crystal; symmetry; theory; result
LiIr2Si; Fm-3m; HSE06; theoretical electronic band gap 0.00 eV
omega-phase titanium; -; vdW-DF-cx; density of electronic states g(E) within roughly 0.4 eV on either side of the Fermi level 1.208 states/eV per atom
intermetallic Hf₂Ir₃; I4/mmm, #139; PET-OMAD-S (machine-learned potential); formation energy from the elements -0.64 eV per atom
CsErS₂ (cesium erbium sulfide); R3̄m, #166; HSE06; theoretical electronic band gap 2.98 eV